DFT results

[GGA-PBEsol] Cu2InScO4 (space group P2/m) (remark: without LO-TO splitting): highest optical phonon frequency at Γ = 671 1/cm
[r²SCAN] ordered MoS₁.₅Se₀.₅, nanosheet: calculated smallest valence-to-conduction band gap at the same k-point = 1.850 eV
[PET-MAD-S 1.6 (machine-learned potential)] GeSi2C2 (space group R3m), +0.8% biaxial strain in the (0001) plane: total energy per atom referenced to zero strain = 1.628 meV atom⁻¹, average in-plane normal stress (+ tensile, − compressive) = 2.624 GPa
[revPBE] In₃PSb₂ (space group Imm2), +0.75% uniaxial strain along [100]: total energy per atom referenced to zero strain = 0.216 meV atom⁻¹, uniaxial normal stress (compression negative) = 0.436 GPa
[GW (G₀W₀@PBE)] layered hexagonal AlN (space group P6₃/mmc), -0.75% biaxial strain in the (10-10) plane: calculated VBM–CBM gap = 4.8 eV; vs measured: unstrained AlN (wurtzite, P63mc): band gap 6.28 eV (300 K)
[PBE0@PBE] ordered CdS₀.₅Se₀.₅, nanosheet: calculated VBM–CBM gap = 1.6 eV
[vdW-DF] LiIrIn2 (space group Fm-3m): bulk modulus K = 89 GPa
[r²SCAN] Y2O3 (space group P21/m), +1.5% biaxial strain in the (010) plane: longest center-to-vertex distance in the O coordination polyhedron = 2.749 Å, strain perpendicular to the (010) plane = -0.765 %
[GGA-PBEsol] CoAl₇ (space group Pmmm), +1.5% biaxial strain in the (001) plane: V/N = 15 A^3/atom
[LDA] ordered CdS₀.₈₇₅Se₀.₁₂₅ (space group P3m1), +3% uniaxial strain along [1-100]: total energy per atom referenced to zero strain = 3.574 meV atom⁻¹, uniaxial normal stress (compression negative) = 1.608 GPa
[LDA] ordered Mg₀.₂₅Zn₀.₇₅Se (space group R3m): V/N = 23 A^3/atom
[GGA-PBE] Sn₂Si₅C₂Ge₅ (space group R3m), +2% uniaxial strain along [0001]: a = 3.833 Å, unit-cell parameter c = 68.21 Å, volumetric mass density = 4.391 g/cm^3, mean distance to the closest neighbouring atom = 2.288 Å, distance from silicon to the closest atom in its first coordination shell = 1.926 Å, longest center-to-vertex distance in the Si coordination polyhedron = 2.452 Å
[r²SCAN] TaTiC₂ (space group P6̄m2): formation energy = -0.2 eV atom⁻¹
[GGA-PBEsol] ordered Cd₀.₅Hg₀.₅S (space group P3m1), +0.8% biaxial strain in the (10-10) plane: lowest optical-branch frequency at the BZ center (negative for an imaginary mode) = 32.99 1/cm
[LDA] Cd2ZnO3 (space group C2/m): V/N = 13 A^3/atom
[GGA-PBE] ordered In₀.₂₅Ga₀.₇₅P (space group R3m): m_e* = 0.11 mₑ